Computed values

cubic boron arsenide (F-43m)
functional: GW (G0W0 from PBE)
calculated band gap: 1.64 eV
lab value: band gap = 1.82 eV (zincblende)

NaCl-type potassium hydride, (001) facet, 5.6 Å film
functional: HSE
remark: doubtful: the cell, or its vacuum, may be too small for this result
calculated band gap: 3.77 eV

baddeleyite-type TaNO, (001) facet, 7.6 Å film
functional: HSE06@PBE
electron affinity: 4.48 eV

zirconium titanate (P21), (001) facet, 10.3 Å film
functional: revTPSS
ionization potential: 4.22 eV

SnSrP (P4/nmm), neutral Sn self-interstitial, 24-atom cell
functional: GGA-PBEsol
largest shift of a host atom: 1.263 Å

LaB4C2 (Amm2), Hf substituting for La, 1 in 4
functional: DFT-LDA
remark: doubtful: it includes the strain energy of another functional's geometry
substitution energy: 2.71 eV

wurtzite cadmium telluride (P63mc), (10-10) facet, 4.0 Å film
functional: GGA-PBEsol
surface energy: 0.23 J/m²

NiAs-type molybdenum mononitride, (10-10) facet, 10.0 Å film
functional: GGA-PBEsol
density of states within about 0.2 eV of the Fermi level: 0.743 states/eV per atom